Calculated properties

crystal & case & method & remark & 0/-1 CTL referenced to the VBM of amorphous Al$_2$O$_3$ [eV] \\
\hline
near-interfacial V_O defect with one H atom added, a-Al$_2$O$_3$ on a-SiO$_2$ & 1.7 Å into the amorphous SiO2 from interface 1 & r²SCAN & one site in one model; a metastable level in HSE06; the same calculation in HSE06 missed its lab check & 3.07 \\